First-principles data

## yavapaiite-type BaGe(PO4)2, oxygen vacancy, site 4i at 0.32 0 0.88, in the growth that favours it most
r2SCAN with HSE06 band edges results
remark: further charges may be stable
formation energy with Fermi level in mid gap: 1.70 eV

## La2YRhAl3Si2 (Amm2), (031) surface, ending in Al over Al and Si
DFT-r2SCAN results
work function: 4.14 eV

## CdZn4Se4S (Imm2), (100) surface, ending in CdZn4Se4S over CdZn4Se4S
DFT-r2SCAN results
calculated gap at face: 1.75 eV

## MnSnF6(0001) (R-3), outermost layer half a layer of Mn, subsurface 3 F, from the bulk band edges
r2SCAN+U results
electron affinity: 5.34 eV

## GaSe (C2/m), Ga vacancy, site 4i at 0.25 0 0.7, in the growth that favours it most
r2SCAN+rVV10 with HSE06 band edges results
remark: further charges may be stable
formation energy with Fermi level in mid gap: 1.28 eV

## Mg6ZrO8 (Fm-3m), (100) surface, ending in Mg2ZrO4 over O, from the bulk band edges
DFT-r2SCAN results
ionization energy: 5.26 eV

## β-TeO3(01-12), outermost layer half a layer of O, subsurface O and Te
DFT-r2SCAN results
surface energy: 1.52 J/m2

## SrCd2Sb2(0001) (P-3m1), outermost layer Cd, subsurface Sb, from the bulk band edges
r2SCAN+rVV10 results
electron affinity: 3.86 eV

## Ba2CoF6 (I4/mmm)
r2SCAN+U results
volume: 15.1 Å³/atom

## La2SnZrO7 (Fd-3m), random alloy
DFT-r2SCAN results
mean nearest neighbour distances (Sn–O): 2.08 Å
mean nearest neighbour distances (Zr–O): 2.11 Å

## FeGe2(111) (Fm-3m), outermost layer Ge, subsurface Fe
DFT-r2SCAN results
surface energy: 0.68 J/m2

## tetragonal SrCrO3, neutral strontium vacancy, Sr-rich
r2SCAN+U results
remark: Another defect let the crystal relax to a form that is 9 meV per atom lower, so the crystal may be unstable, though in a metal so small a gain may come from the sampling of k-points
unrelaxed formation energy: 8.97 eV
change of net moment: 0.0 μB